First-principles data

Hf0.25Zr0.75O2 in the polar orthorhombic phase (space group Pca2_1, No. 29) with uncompensated V_O on 6.25% of O sites, zero stress, one Zr24Hf8O60 special quasirandom structure (SQS)
functional: r2SCAN
remark: not checked against measurements
direction-averaged clamped-strain static permittivity: 25.2
tr(ε∞)/3: 6.01
static k value along the long a-axis at fixed strain: 21.7
ε22^S (static): 26.7
static k value along the polar c axis at fixed strain: 27.2

gadolinium-doped ZrO2, monoclinic P21/c polymorph, 6.25% cation-site substitution, 1.56% of O sites vacant as compensation, film constrained in plane to the (001) net of the polar phase, biaxially strained by +1%, own lowest-energy orientation, alloy modeled by one Zr30Gd2O63 SQS
functional: LDA
remark: not checked against measurements
direction-averaged clamped-strain static permittivity: 19.6
static permittivity normal to the film at fixed strain, with its long axis along the film's normal and its twofold axis in the film's plane: 16.4
tr(ε∞)/3: 5.22
ε_min^S (static, smallest principal value): 16.2
ε2^S (static, ε1^S ≤ ε2^S ≤ ε3^S, principal values): 20.7
largest principal static εr at constant strain: 21.9